r2SCAN meta-GGA predicts that the (001) surface plane of Fe2As (diiron arsenide) (space group P4/nmm) (terminated by FeAs over 2 Fe) has a work function of 4.39 eV.
r2SCAN meta-GGA predicts that the (012) surface plane of cobalt nickel silicide CoNi3Si4 (space group P21/m) (terminated by 4 Si over CoNi3) has a work function of 4.64 eV.
r2SCAN meta-GGA predicts that the (11-20) surface plane of Pd3CuAl4 intermetallic (space group R3) (terminated by CuAl over Pd) has a work function of 4.45 eV.
r2SCAN meta-GGA gives the (100) surface of L12 LaPd3 (space group Pm-3m) (ending in LaPd over 2 Pd) a work function of 3.08 eV.
r2SCAN meta-GGA predicts that the (10-11) surface of Ti2CN (space group R-3m) (ending in half a plane of Ti over C) has a work function of 2.67 eV.
r2SCAN meta-GGA gives the (10-11) surface plane of Sc2RuZn3 intermetallic (space group R-3m) (terminated by a half-occupied layer of Zn over Sc) a work function of 3.32 eV.
r2SCAN meta-GGA gives the (11-21) surface of YIr3Ga2 (space group P6/mmm) (ending in Ir over YIr2Ga2) a work function of 4.75 eV.
r2SCAN meta-GGA gives the (100) surface plane of chromium niobium selenide CrNb2Se4 (space group C2/m) (terminated by a half-occupied layer of Cr over Se) a work function of 3.79 eV.
r2SCAN meta-GGA gives the (001) surface plane of Sr2Bi2Ti2OF2 (space group I4/mmm) (terminated by Sr over 2 F) a work function of 3.29 eV.
r2SCAN meta-GGA gives the (001) surface of HfZr5N5 (space group C2/m) (ending in ZrN over ZrN and HfN) a work function of 2.19 eV.
r2SCAN meta-GGA predicts that the (111) surface plane of Ag3Sn intermetallic (space group Fm-3m) (terminated by a half-occupied layer of Sn over Ag) has a work function of 4.48 eV.
r2SCAN meta-GGA gives the (010) surface plane of BaPb intermetallic (space group Cmcm) (terminated by Ba over Pb) a work function of 1.92 eV.